Computed values

crystal; symmetry; system; theory; remark; result
Ge3Se4Br4; P-42m, tetragonal; -; r2SCAN+rVV10; -; volume per atom 34.2 Å^3/atom
Be3Al2F12; R-3c; -; HSE06; -; theoretical direct band gap 10.36 eV
InPaO4; C2/c, monoclinic; neutral missing O atom (v_O); r2SCAN; -; change in net spin moment caused by a single vacancy 0.00 Bohr magnetons
Na4(BH4)3Br; P2/c, monoclinic; -; r2SCAN+rVV10; -; total magnetic moment per atom 0.00 μB per atom
BaAcCu4; C2/m, monoclinic; -; r2SCAN; -; volume per atom 23.5 Å^3/atom
CeZr2CN2; C2/m; -; r2SCAN; -; total magnetic moment per atom 0.00 μB per atom
Ag15CuTaP15N32; I-4, tetragonal; -; r2SCANh; -; theoretical band gap 2.26 eV
Zr5O4; I4/m, tetragonal; -; r2SCAN; -; volume per atom 13.3 Å^3/atom
Cs2AuH2; P4/mnc, tetragonal; -; r2SCAN+rVV10; -; formation energy -0.26 eV/atom
HfTi2Al; I4/mmm, tetragonal; (001) face; r2SCAN; -; surface energy σ 1.88 J/m^2
Sc3BO2; P6_3/mmc, hexagonal; (21-30) face; r2SCAN; perhaps lowered by a distortion; surface energy σ 0.48 J/m^2
CsMg4B3N6; P-1, triclinic; -; HSE06; -; theoretical direct band gap 3.92 eV
Na2Li6Ti12B32Cl; R-3m, rhombohedral; -; r2SCAN; -; "ρ_calc 3.28 g/cm³; cohesive energy per atom 5.91 eV/atom; total density of states (TDOS) at EF 0.111 per eV per atom"
BaSr2As2S6; Cc, monoclinic; (010) face, against: CdTe; band alignment in G0W0 (on r2SCAN's bands); -; "quasiparticle ionisation energy (IE) from G_0W_0 6.27 eV; depth of the G0W0 quasiparticle conduction band edge below the vacuum level 2.85 eV; conduction-band discontinuity ΔEC with respect to CdTe (one-shot GW, lowest-energy surface) 1.64 eV; VBO for holes coming from CdTe (G₀W₀, most stable face) -0.01 eV; G0W0 barrier min(Φe, Φh) for injection from CdTe -0.01 eV"
LiCa3Fe12Ti16O48; Cm; -; r2SCAN+U; -; formation energy -2.74 eV/atom
Pt3Sn4Se4; P1, triclinic; -; r2SCAN+rVV10; -; "shear modulus G 41 GPa; elastic modulus 104 GPa"
Al8Mo11ReN24; Amm2; -; PBEsol; -; formation energy -0.93 eV/atom
CoPd2; I4/mmm, tetragonal; -; r2SCAN; -; formation energy -0.02 eV/atom
RbNaIn2F6; Pc; -; r2SCAN+rVV10; -; total magnetic moment per atom 0.00 μB per atom
SmAlO3; Pnma, orthorhombic; (112) face; r2SCAN; -; surface energy σ 1.63 J/m^2
NbSn2; I4/mcm; -; r2SCAN; -; total magnetic moment per atom 0.00 μB per atom
Hg4BeSe5; I-4, tetragonal; -; r2SCAN+rVV10; -; "ρ_calc 7.70 g/cm³; formation energy ΔEcp relative to the most competing phases 35 meV/atom; cohesive energy per atom 2.38 eV/atom"
Nb7C6; R-3; -; PBEsol; -; B0 262 GPa
Mg3RuO4; I-43m, cubic; -; r2SCAN; -; theoretical band gap 1.83 eV
Tc3Co; R-3m, rhombohedral; (10-11) face; r2SCAN; -; electron work function 4.59 eV
BiTe; P-3m1, trigonal; -; r2SCAN+rVV10; -; total magnetic moment per atom 0.00 μB per atom
PdP4F12; I-43m, cubic; -; HSE06; -; theoretical band gap 5.99 eV
beta-Au2CuAl; -; (331) face; PBEsol; -; electron work function 4.80 eV
Mn2Pd6B; Fm-3m, cubic; (111) face; r2SCAN; -; electron work function 4.79 eV
Ti10SiSb5; I422, tetragonal; -; PBEsol, quasi-harmonic to first order; -; "average linear thermal expansion coefficient at 300 K (PBEsol) 9.9 10⁻⁶/K; PBEsol mean coefficient of linear thermal expansion (CLTE) between 300 and 1000 K 10.6 10⁻⁶/K; GGA-PBEsol mean Grüneisen coefficient at 300 K 1.66; αV BT (300 K, PBEsol) 3.72 MPa/K"
Tl3ReO5; P2_1, monoclinic; -; r2SCAN; -; "ρ_calc 7.34 g/cm³; formation energy ΔEcp relative to the most competing phases 58 meV/atom; cohesive energy per atom 4.40 eV/atom"
T2-MgAl2C2; -; (01-12) face; r2SCAN+rVV10; -; surface energy σ 1.94 J/m^2